compound, space group, case, functional, isotropic hyperfine parameter a for ¹⁷O [MHz], ¹⁷O anisotropic HFCC A_aniso (A∥ = A_iso + 2A_aniso) [MHz], e²qQ/h for ¹⁷O [MHz], ∫(ρ↑ − ρ↓) dV over the atom's Voronoi cell [electrons]
alpha-Al2O3, R-3c, "Ag on Al's site, charge -1, spin 1/2, about C1 symmetry, nucleus: O with 3 Al at 1.79 to 1.91 Å and 1 Ag at 2.08 Å, 2.08 Å from the atom with the most spin", PBEsol on HSE06 geometries, -15.0, -11.5, 1.75, 0.066
monoclinic HfO2, "P21/c, #14", "Ba–Nb complex (Ba_Hf–Nb_Hf), charge -2, spin 1/2, about C1 symmetry, nucleus: O with 1 Nb at 1.92 Å, 1 Hf at 1.98 Å and 1 Ba at 2.37 Å, 1.92 Å from the atom with the most spin", PBEsol on HSE06 geometries, 1.69, -1.31, 2.47, 0.008